formula; space group; case; method; remark; valence band maximum below the vacuum level [eV]
(101)-oriented Ga₄GeSb₂Te surface; I-42m; top layer half a plane of Te, then Ga, from the bulk band edges; r²SCAN+rVV10; -; 4.88
(0001)-oriented SrMg₂Bi₂ surface; P-3m1; top layer Mg, then Bi, from the bulk band edges; DFT-HSE06; -; 3.94
(110)-oriented γ-tantalum oxynitride surface; -; top layer O, then N, from the bulk band edges; DFT-r2SCAN; -; 6.80
sulvanite (Cu₃VS₄); -; (111)-oriented surface, top layer V, then 3 S, from the bulk band edges; DFT-r2SCAN; -; 4.38
La2NiO3F2; Cccm; (131) surface, ending in OF over F, from the bulk band edges; DFT-HSE06; -; 5.92
potassium erbium double sulfate (KEr(SO₄)₂); P2₁/c; (010)-oriented surface, top layer O, then K, from the bulk band edges; DFT-r2SCAN; 4f levels left out; 7.12
(100)-oriented CaZrGeO₅ surface; P-1; top layer GeO, then O, from the bulk band edges; DFT-HSE06; -; 9.78
(100)-oriented layered perovskite NaYTiO₄ surface; Pbcm; top layer Na, then O, from the bulk band edges; DFT-HSE06; -; 5.76
(110)-oriented Dy₂CdS₄ surface; Fd-3m; top layer half a plane of Dy, then S, from the bulk band edges; r²SCAN+rVV10; 4f levels left out; 5.58
CaMn(CO3)2; R-3; (0001) surface, ending in half a plane of Ca over CO3, from the bulk band edges; r²SCAN+U; -; 5.07
(110)-oriented Hg₂CdSeS₂ surface; Cmc2₁; top layer Hg₂S₂, then HgCdSeS, from the bulk band edges; DFT-HSE06; -; 5.55
(102)-oriented AgCu₃In₄Te₈ surface; P1; top layer Te, then Cu₂In₂Te₂, from the bulk band edges; r²SCAN+rVV10; -; 4.88